Simulation summary

With rev-vdW-DF2, we obtain for a 3-atom Ru cluster on α-cristobalite SiO2(101) with 2.4 OSiMe3 and 2.4 OH per nm² (lowest form found, unreacted with the surface) (remark: the same calculation in r2SCAN+rVV10 missed its lab check; may include a change of the surface itself; an atom lies within the surface; rests on an intact structure that is metastable against reacting with the surface) an E_b = [n E_adatom/slab − E_cluster/slab − (n − 1) E_slab]/n of 2.08 eV, an energy to remove one atom from the cluster as an isolated adatom of 3.57 eV, a formation energy per atom with respect to bulk metal of 4.02 eV and a binding energy per atom relative to free atoms (positive = bound) of 3.14 eV. Calculations on a Br atom (bonded to Hf of the surface; accepting 2 H bonds from O) of reacted HBr (split into Br (on Hf) and H (on O)) on hydroxylated monoclinic HfO2(-111), with 2.3 terminal OH, 2.3 bridging OH and 2.3 H2O per nm² (coverage 0.76 per nm²) with PBEsol ΔSCF on r2SCAN+rVV10 geometries (remark: its lab check passed, but had no case like this; other products may be lower) yield a Br 3d5/2 BE (vs. E_vac of the adsorbate-free surface, one-point calibration to experiment) of 73.38 eV. With r2SCAN+rVV10, we obtain for the reaction Hf(CH3COO)3* + F* → Hf vacancy + HfF(CH3COO)3(g) at a top Hf atom (originally bonded to 6 F; already out on the surface, 6.3 Å from its lattice site) on fluorinated monoclinic HfO₂(-111) surface at a F coverage of 18.3 nm⁻² (for a reconstructed variant of the surface, lateral cell area 1.31 nm²) (remark: not checked against measurements; includes a rearrangement of the surface; the last uptake includes an O atom's return to its site; the surface has many rebuilt forms, and lower ones may exist; the surface is metastable, as it has a lower form) an E_des of the etch product of 4.10 eV. With r2SCAN + Landauer transport, we obtain for asymmetric high-angle Σ27 GB in fcc Ir (35.4°) with (1 -4 1) and (-11 -4 5) terminating planes and interstitial C (site no. 18 of 148 in order of increasing energy from a machine-learning potential, 1.06 solutes per nm²) (remark: this method missed its lab check on pure metals' clean boundaries) a solute-induced increase in specific grain boundary resistance of 0.011 fΩ m², an areal resistance of 0.633 fΩ m², a mean electron reflection probability for incidence from the (1 -4 1) grain of 56.7 %, a mean electron reflection probability for incidence from the (-11 -4 5) grain of 55.9 % and a G/A (Landauer) of 0.8893 ×10¹⁵ S/m². Calculations on the first intermediate in the aqueous cleavage of the Si-Si bond of SiH(OH)-Si on an edge of a ten-atom cage cut from silicon and capped with H, as on a (100) face (a cluster model of silicon) by F⁻ with NH4⁺ (3 further explicit waters, etchant at 1 mol/L, its parts already together, associative path; at this point: adduct) with B3LYP-D4/C-PCM yield a Si–Si distance to the leaving group of 2.358 Å, a silicon–fluorine distance in the new bond of 1.910 Å and a bond angle between the newly attached and departing groups of 88 degrees. With DFT-HSE06, we obtain for Sc incorporated on the Si sublattice paired with a H interstitial defect in 4H-SiC (lowest-energy configuration for each charge state) (remark: not checked against measurements) a defect relaxation volume for q = 0 of 10.9 Å^3, a strain derivative of the formation energy in charge state 0 under tensile biaxial strain in the (001) plane of -328 meV/%, a dE_f/dε for uniaxial stress ∥ [100] (ε > 0 in tension, q = 0, min. over orientations) of -140 meV/% and a highest slope of formation energy vs. tensile strain among defect orientations, uniaxial stress along [100], charge 0 of -125 meV/%. With ωB97M-V//ωB97X-D3(BJ), we obtain for gaseous SiCl3(hfac) (name: trichloro(hexafluoroacetylacetonato)silane) a ΔE_relax (cation, neutral geometry → cation geometry) of -0.70 eV and an anion relaxation energy (E_relaxed − E_neutral geometry) of -1.41 eV. Calculations on a gain peak (mostly the antisymmetric deformation of CH3 bonded to N; the lower in wavenumber of 2 such) in the infrared difference spectrum (after less before, reacting groups only, field normal to the surface, 20 cm-1 line width) of the step Ti(NMe2)4 → Ti(NMe2)3* + NMe2* on Ru(0001)-(2×2)-O (hcp hollow, 1/4 ML) (cell area 1.0 nm²) with r2SCAN+rVV10 (remark: not checked against measurements; the product may have lower forms) yield a gain in integrated IR intensity per cell, taken as that of one line of matching height of 12 km/mol.